Crystal  Case  Functional  Result
hydroxylated bixbyite In2O3(111), OH_br density = 3.4 nm⁻² (br = bridging)  reaction O-SnBr3* + H2O → O-SnBr2(OH)* + HBr (co-reactant's ligand exchange; following O-H* + SnBr4 → O-SnBr3* + HBr; the grafted Sn is bonded to one O and one OH of the surface), 1.78 nm² cell  r2SCAN+rVV10  zero-point correction to the activation barrier (from the adsorbed state) -0.16 eV; zero-point correction to the transition-state energy (relative to the separated reactants) -0.04 eV; zero-point correction to the adsorption energy before reaction 0.11 eV; zero-point correction to the reaction energy (from the separated reactants to the separated products) -0.05 eV
uncovered W(110) surface  reaction F* + H* → HF (ligand's removal by adsorbed hydrogen; following HF → F* + H*), 1.13 nm² cell  r2SCAN+rVV10  zero-point correction to the activation barrier -0.07 eV; zero-point correction to the reaction energy (to the separated products) 0.03 eV